Calculations on Ti5Mn7 [P-3m1] with r²SCAN yield a formation energy of the most stable exchange antisite pair of -0.01 eV. With r²SCAN, we obtain for lanthanum germanide (LaGe) [Pnma] (remark: another defect is cheaper) a formation energy of the most stable exchange antisite pair of 4.86 eV. Calculations on lithium samarium sulfide (LiSmS2) [R-3m] with r²SCAN yield a formation energy of the most stable exchange antisite pair of 0.62 eV. With r²SCAN, we obtain for C2 Ge1 Zr3 [P63/mmc] a formation energy of the most stable exchange antisite pair of 5.16 eV.